Simulation summary

## Ga3Ge2RuY3 [P-62m], (10-10) surface, t_film = 11.9 Å
r²SCAN results
surface energy σ: 1.26 J m⁻²

## Fe3Pd5 [P4/mmm], (110) surface, t_film = 5.7 Å
EAM (force field) results
surface energy σ: 1.70 J m⁻²